AlN (aluminum nitride), V_{N}-Li_{Al}, charge -2, spin 1/2, about Cs symmetry, nucleus: N with 4 Al at 1.88 to 1.92 Å, 1.92 Å from the atom with the most spin, mean of 2 alike
functional: HSE06
principal ¹⁴N hyperfine value (smallest in size): 14.8 MHz
principal ¹⁴N hyperfine value (middle in size): 15.0 MHz
principal ¹⁴N hyperfine value (largest in size): 18.7 MHz
core-polarization part of the isotropic ¹⁴N hyperfine coupling: -0.83 MHz

h-BN (P6₃/mmc), Si_{B}-Al_{B}, at the measured lattice, charge 0, spin 1/2, about C1 symmetry, nucleus: N with 3 B at 1.44 to 1.45 Å, 3.76 Å from the atom with the most spin
functional: HSE06
principal ¹⁴N hyperfine value (smallest in size): 2.10 MHz
principal ¹⁴N hyperfine value (middle in size): 2.17 MHz
principal ¹⁴N hyperfine value (largest in size): 3.68 MHz
core-polarization part of the isotropic ¹⁴N hyperfine coupling: -0.34 MHz